Simulation summary

clean TiN(100), Cl atom (bonded to Ti, and to Ti of the surface; one of 4 alike) of intact adsorbed TiCl4, θ = 0.86 nm⁻²; r2SCAN+rVV10; bond length Cl-Ti: 2.38 Å; bond length Cl-Ti (to the surface): 2.50 Å; height above the adsorbate-free surface's top heavy atom: 2.5 Å